scalar-relativistic r2SCAN predicts that an isolated system of one neutral gallium atom and one neutral tantalum atom (lowest electronic state found, classical scattering, repulsive part of the potential, Ta projectile on a stationary Ga target, lab-frame energy) (remark: not checked against measurements) has a nuclear stopping cross section (at 360 eV) of 645 eV Å², a nuclear stopping cross section (at 1079 eV) of 1240 eV Å², a nuclear stopping cross section (at 3595 eV) of 2350 eV Å² and a nuclear stopping cross section (at 10786 eV) of 3980 eV Å².
RPBE//rev-vdW-DF2 predicts that SiHI(ads) → SiH(ads) + I(ads) on Si-terminated CoSi2(111) has an activation barrier from the adsorbed reactant of 0.55 eV.
DFT-PBEsol gives the Nb–vacancy pair moving on the Al sublattice in Al (path: the lowest for long-range travel) (remark: this method missed its lab check) a migration barrier at a hydrostatic volume change of -1.5% of 2.006 eV, a migration barrier at a hydrostatic volume change of +1.5% of 1.996 eV, a migration barrier at -2% biaxial strain in the (111) plane in the most favourable orientation of 1.966 eV, a migration barrier at +2% biaxial strain in the (111) plane in the most favourable orientation of 1.968 eV, a migration barrier at -1% strain under uniaxial stress along [100] in the most favourable orientation of 1.975 eV and a migration barrier at +1% strain under uniaxial stress along [100] in the most favourable orientation of 1.922 eV.
rev-vdW-DF2 gives SiN_ads → N_ads + Si_ads on θ-CuAl2(001), Al-terminated (remark: this method missed its lab check; the saddle has no imaginary mode on a rigid slab) an activation barrier from the adsorbed reactant of 0.42 eV.
r2SCAN+rVV10 predicts that a surface Hf atom (bonded to 6 O and H; 1.9 Å below the adsorbate-free surface's top heavy atom) beside intact adsorbed B2H6 on hydroxylated monoclinic HfO2(-111), with 2.3 terminal OH and 2.3 bridging OH per nm² (coverage 0.76 per nm²) (remark: at best metastable, as a reacted form is lower) has a shortest bond length Hf-O of 2.00 Å, a longest bond length Hf-O of 2.24 Å and a bond length Hf-H of 2.35 Å.
r2SCAN ΔSCF predicts that an O atom (neighbours Ga at 1.86 Å (which has 4 O), In at 2.20 Å (5 O), In at 2.32 Å (5 O), In at 2.43 Å (5 O); 2.75 Å from the defect) at an O vacancy holding one H (charge +1; as H on metal; the missing O was bonded to 1 In, 1 Ga and 1 Zn; nearest metals Zn at 1.8 Å, In at 2.0 Å, Ga at 2.8 Å, Zn at 3.0 Å and Zn at 3.3 Å) in amorphous InGaZnO4 of low density (5.24 g/cm³) (remark: not checked against measurements; a learned potential made the glass; the structure isn't a minimum in HSE06; without the cell's charged background, about 0.2 eV higher per unit of positive charge) has a core-level O 1s binding-energy shift (relative to its element's mean in the defect-free film) of 0.12 eV.
transition-state theory on HSE06//r2SCAN+rVV10 with r2SCAN+rVV10's prefactor predicts that one adsorbed Al atom on the bare (10-10) surface of GaN (remark: the same calculation in r2SCAN+rVV10 missed its lab check on barriers) has a rate per path of hopping in the easiest direction (25 °C) of 1.5e+07 s⁻¹, a rate per path of hopping in the easiest direction (100 °C) of 1.8e+08 s⁻¹, a rate per path of hopping in the easiest direction (250 °C) of 3.1e+09 s⁻¹ and a rate per path of hopping in the easiest direction (400 °C) of 1.5e+10 s⁻¹.
DFT-r2SCAN predicts that an O atom (neighbours Zn at 1.93 Å (which has 4 O), In at 2.06 Å (3 O), In at 2.17 Å (5 O); 3.54 Å from the defect) at an O vacancy (charge +1; the missing O was bonded to 3 In; nearest metals In at 1.9 Å, In at 2.1 Å, In at 2.7 Å, Zn at 3.0 Å and Zn at 3.3 Å) in amorphous In-Zn mixed oxide with a molar In-to-Zn ratio of 1:1 (remark: a learned potential made the glass; this form is never the stable one in HSE06) has a net s spin on the atom (in its PAW sphere) of 0.003 electrons and a net p spin on the atom (in its PAW sphere) of 0.070 electrons.